DFT results

r2SCAN meta-GGA gives the (001) surface of Co4Si (P-1) a workfunction of 4.9 eV.
r2SCAN meta-GGA gives the (100) surface of D022 HfGa3 (I4/mmm) a workfunction of 4.3 eV.